MoVSSe3 in #156
functional: LDA (VWN)
density of states within about 0.2 eV of the Fermi level: 0.578 states/eV per atom